Simulation summary

| formula | case | functional | remark | result |
|---|---|---|---|---|
| hydrogen adatom on Si-terminated Mo₃Si(110) bearing 11.8 preadsorbed Si atoms per square nanometre | simulation cell of 1.35 nm² in the surface plane | rev-vdW-DF2 | the surface itself rearranges | shortest bond from adsorbate H to surface Si 1.51 Å |
| atom of hydrogen bound to the silicon-terminated (101̄2) face of NbSi₂ already covered with 9.1 chlorine atoms per square nanometer | simulation cell of 1.53 nm² in the surface plane | rev-vdW-DF2 | the surface itself rearranges; the layer rearranges into a lower form than its reference; the layer has a lower arrangement that the search missed; the search may have missed a lower arrangement of the layer; may include a further rebuilding of the surface | shortest bond from adsorbate H to surface Si 1.76 Å; shortest bond from adsorbate H to surface Nb 1.88 Å |